{"compound": "Nb6Mo5Mn", "space_group": "Immm", "system": "(001) surface, 20.2 Å film", "method": "DFT-HSE06", "remark": "doubtful: it includes the strain energy of another functional's geometry", "E_surf [J/m²]": 2.9}
{"compound": "Mg6Ir2Ag", "space_group": "P-3m1", "system": "(10-10) surface, 7.9 Å film", "method": "DFT-HSE06", "remark": "doubtful: it includes the strain energy of another functional's geometry", "E_surf [J/m²]": 1.4}
{"compound": "Pd2LaBaSb2", "space_group": "P-3m1", "system": "(11-20)-oriented surface, 6.8 Å slab", "method": "r2SCAN+SOC", "vacuum work function [eV]": 3.8}
{"compound": "FeB-type TiSi", "space_group": "Pnma", "method": "vdW-DF-cx", "calculated E_gap [eV]": 0.0, "measured": "band gap 0 eV (metallic, no gap)"}
{"compound": "ZnBeTe2", "space_group": "I-42d", "method": "DFT-r2SCAN", "mh* (harmonic average over directions) [mₑ]": 0.275}
{"compound": "Bi2CdK2Rb2", "space_group": "R-3m", "system": "Hg_Cd, on 1 of 4 sublattice sites", "method": "DFT-r2SCAN", "substitution energy E_sub [eV]": -0.1}
{"compound": "ordered Ga0.2Al0.8P0.4As0.6", "space_group": "R3m", "system": "(11-20)-oriented surface, 4.0 Å slab", "method": "DFT-HSE06", "E_vac − E_CBM [eV]": 3.5}
{"compound": "ZrHf2Sc8", "space_group": "P-1", "system": "(001)-oriented surface, 13.7 Å slab", "method": "DFT-PBEsol", "E_surf [J/m²]": 1.4}
{"compound": "MoNb2TaSe8", "space_group": "Pmm2", "system": "v_Se^{0} (site 3 of 4), 24-atom simulation cell", "method": "r2SCAN+rVV10", "near-Fermi-level density of states (DOS, window half-width ≈ 0.4 eV) [states/eV per atom]": 0.427}
{"compound": "Ni3AuInBi", "space_group": "P3m1", "method": "r2SCAN+rVV10", "near-Fermi-level density of states (DOS, window half-width ≈ 0.4 eV) [states/eV per atom]": 0.529}
{"compound": "GaYF6", "space_group": "Fm-3m", "system": "v_Y^{0}, 32-atom simulation cell", "method": "DFT-r2SCAN", "total spin moment per cell [μ_B]": 3, "highest spin magnetic moment among all atomic sites [μ_B]": 0.413}
{"compound": "Al3RhLa3Ge2", "space_group": "P-62m", "system": "(10-10)-oriented surface, 12.5 Å slab", "method": "DFT-PBEsol", "vacuum work function [eV]": 2.7}
{"compound": "In3CuCa3Si2", "space_group": "P-62m", "system": "(10-10)-oriented surface, 6.2 Å slab", "method": "DFT-PBEsol", "E_surf [J/m²]": 1.1}
{"compound": "ZrRb2Cl4Br2", "space_group": "C2/m", "system": "(010)-oriented surface, 10.9 Å slab", "method": "optPBE-vdW", "remark": "doubtful: it includes the strain energy of another functional's geometry", "E_surf [J/m²]": 0.2}
{"compound": "Ti6Si2CN2", "space_group": "C2", "method": "DFT-PBEsol", "remark": "doubtful: the cell and its end members may not have kept one structure", "mixing energy relative to Ti6C3N2 and Ti6Si3N2 in the C2/m structure [meV/atom]": 241.0}
{"compound": "Ir2WNb3Ta4", "space_group": "Amm2", "method": "DFT-HSE06", "volume [Å³ per atom]": 17}
{"compound": "ordered ZrSi0.5Ge0.5", "space_group": "Pmc2_1", "method": "DFT-r2SCAN", "volume [Å³ per atom]": 18}
{"compound": "V3Al", "space_group": "Pm-3n", "method": "HISS", "remark": "doubtful", "volume [Å³ per atom]": 14}
{"compound": "Ti5Ru4Zn", "space_group": "P4/mmm", "system": "(101) surface, 9.0 Å film", "method": "DFT-HSE06", "vacuum work function [eV]": 3.5}
{"compound": "Al2Cu3Au", "space_group": "I4_1/amd", "system": "(001)-oriented surface, 5.7 Å slab", "method": "DFT-r2SCAN", "calculated E_gap [eV]": 0.0}
{"compound": "Cr4W", "space_group": "I4/m", "system": "O_i^{0}, 25-atom supercell, W-rich conditions", "method": "SCAN", "remark": "doubtful: it includes the strain energy of another functional's geometry", "formation energy [eV]": -1.1}
{"compound": "Zn5Cd2S6Se", "space_group": "R3m", "system": "Cd_Zn^{0} (site 1 of 5), relative to the pure elements, supercell of 42 atoms", "method": "r2SCAN+D3(BJ)", "formation energy [eV]": 0.4}
{"compound": "CTa2", "system": "(11-20) film, about 8 Å thick", "method": "DFT-r2SCAN", "vacuum work function [eV]": 3.6}
{"compound": "anti-CdI2-type Ti2O", "system": "H_O, on 1 of 9 sublattice sites", "method": "DFT-HSE06", "substitution energy E_sub [eV]": 4.9}